{"formula": "S on O's site near the interface of amorphous HfO2 on monolayer MoS2", "case": "1.4 Å into the amorphous HfO2 from interface 2, at a site bonded to 3 Hf", "xc": "TASK", "remark": "one site in one model; one charge is only metastable; includes a wider rearrangement of the stack; the same calculation in HSE06 missed its lab check", "CTL (+2/+1) referenced to the VBM of single-layer MoS₂ [eV]": 1.93}